{"compound": "Sc₄La₃BiO₁₂", "space_group": "P1", "system": "+2% biaxial strain in the (001) plane", "method": "HSE06", "theoretical VBM–CBM gap [eV]": 4.7}
{"compound": "BaLa2HfO6", "space_group": "R3", "method": "MACE-MPA-0 (machine-learned potential)", "remark": "without LO-TO splitting", "highest-frequency Γ mode without LO–TO splitting [cm-1]": 565}
{"compound": "Co₂Ag₃", "space_group": "R-3m", "method": "PBEsol", "B0 [GPa]": 149}
{"compound": "AgHgPS₄", "space_group": "Pc", "method": "r2SCAN", "mean clamped-ion dielectric constant": 6.605, "polarization-averaged long-wavelength refractive index": 2.570}
{"compound": "PbGe₅", "space_group": "P6₃mc", "method": "PET-OMAD-S (machine-learned potential)", "Voigt–Reuss–Hill shear modulus [GPa]": 23.29, "E_Hill [GPa]": 60.89, "elastic tensor component C11 [GPa]": 84.28, "elastic tensor component C12 [GPa]": 37.09, "elastic tensor component C13 [GPa]": 31.50, "elastic tensor component C33 [GPa]": 105.9}
{"compound": "Hf₂RuN₃", "space_group": "I4/mmm", "method": "OFR2", "DOS within ~0.2 eV of EF [states/eV per atom]": 0.287}
{"compound": "Cs₂HfBr₅I", "space_group": "I4mm", "system": "+1% uniaxial strain along [110]", "method": "HSE06", "theoretical minimum vertical band gap [eV]": 3.820}
{"compound": "stannite CuZn₂InS₄", "space_group": "I-42m", "method": "PET-MAD-S 1.6 (machine-learned potential)", "remark": "without LO-TO splitting", "highest-frequency Γ mode without LO–TO splitting [cm-1]": 328}